formula & space group & method & remark & result \\
\hline
IrSr$_{2}$Zn & R3m, No. 160 & GGA-PBEsol & - & electrical resistivity at 300 K 25.1 μΩ-cm \\
Ge$_{4}$Si$_{3}$Sn & Pm, No. 6 & LDA & doubtful: it includes the strain energy of another functional's geometry & formation enthalpy 0.05 eV atom⁻¹ \\
O$_{7}$Pb$_{2}$SnZr & C2, No. 5 & r²SCAN & - & orientationally averaged effective hole mass (harmonic average) 2.078 m_0 \\
Nb$_{2}$O$_{7}$Sn$_{2}$ & C2/m, No. 12 & SevenNet-l3i5 (machine-learned potential) & - & formation enthalpy -2.05 eV atom⁻¹ \\
Al$_{4}$Ba$_{3}$O$_{9}$ & R$\bar{3}$m, No. 166 & r²SCAN & - & static relative permittivity 17.2 \\
C$_{2}$NRuW$_{2}$ & Amm2, No. 38 & SOGGA & - & D(E) averaged from about 0.2 eV below to about 0.2 eV above E$_{F}$ 0.293 states/eV per atom \\
AsGa$_{2}$InN$_{2}$ & Imm2, No. 44 & HSE & - & compression modulus 122 GPa \\
Zr3Sb2O3 & Cmcm & GGA-PBEsol & without LO-TO splitting & ω$_{max}$(Γ) 624 cm⁻¹ \\